We ran DFT (PBEsol) on the (100) surface of Pd6SnTe2 (I4mm) (6.0 Å film) and found that its workfunction is 4.70 eV.
We ran DFT (PBEsol) on HfNb2Sn(100) (P21/m) (4.2 Å film) and found that its workfunction is 4.10 eV.
When TiSiSb(100) (P4/nmm) (7.2 Å film) is calculated with HSE06 hybrid DFT, the workfunction is 4.29 eV.
When the (100) surface of CrB-type ScSi (Cmcm) (9.9 Å film) is calculated with DFT-LDA, the workfunction is 4.09 eV.
We ran r2SCAN meta-GGA on the (100) surface of CaCo4As2 (P42/mnm) (14.4 Å film) and found that its workfunction is 4.59 eV.
We ran DFT (PBEsol) on the (001) surface of TiGa2 (I41/amd) (12.1 Å film) and found that its workfunction is 4.12 eV.
We ran DFT-LDA on PtNi3(10-10) (R-3m) (5.3 Å film) and found that its workfunction is 5.14 eV.
When a slab model of the (101) surface of Ta3B2 (about 9 Å thick, with V for the outermost Ta) is calculated with HISS, the workfunction is 4.01 eV.
When TaWAu(100) (P4/nmm) (8.2 Å film) is calculated with r2SCAN meta-GGA, the workfunction is 4.24 eV.
When AgIn4(001) (I4/m) (7.3 Å film) is calculated with r2SCAN+SOC (remark: doubtful: the cell's symmetry or starting geometry may have kept it from a lower structure), the workfunction is 4.19 eV.
We ran r2SCAN meta-GGA on IrPt(100) (P4/nmm) (5.5 Å film) and found that its workfunction is 5.59 eV.
When TaV2Co5(100) (I4/mmm) (7.2 Å film) is calculated with BEEF-vdW, the workfunction is 4.66 eV.
We ran HSEsol on MgLa2(110) (P4/mmm) (7.9 Å film) and found that its workfunction is 3.11 eV.
When the (001) face of MoSi2 (molybdenum disilicide) (Pnma) (8.4 Å film) is calculated with TASK, the workfunction is 3.22 eV. Experimentally, MoSi2 (I4/mmm) has a work function of 4.73 eV.
When Ag3In(100) (I4/mmm) (8.3 Å film) is calculated with v2-sregTM, the workfunction is 4.33 eV.
We ran r2SCAN meta-GGA on Y2Sc2CSb2(100) (I4/mmm) (11.1 Å film) and found that its workfunction is 3.30 eV.